Computed values

a-Se-Ge-Sb-Te (23 at.% Ge, 22 at.% Sb and 19.2 at.% Te, balance Se) was studied in r2SCAN+D3 (remark: a learned potential made the glass), where its formation energy equals -0.089 eV/atom.
Within r2SCAN+D3, a-Te-S-Sb-Si (21.3 at.% S, 16 at.% Sb and 8 at.% Si, balance Te) (remark: a learned potential made the glass) is found to have a formation energy of -0.114 eV/atom.